Calculated properties

Task: estimate the G0W0 with the Wannier-Mott model (from r2SCAN) result for LiSi2P3 (Cmc21) (remark: estimated for the indirect exciton, with the direct one at 2.52 eV, and with the binding by the Wannier-Mott model).
Answer: calculated optical gap by G0W0 and the Bethe-Salpeter equation 2.36 eV